Calculated properties

Formula & Space group & Case & Method & Hydrolysis energy (forming PH3) [eV per H₂O] \\
\hline
U5P2S3 & R-3m & anion: P & r2SCAN & -1.34 \\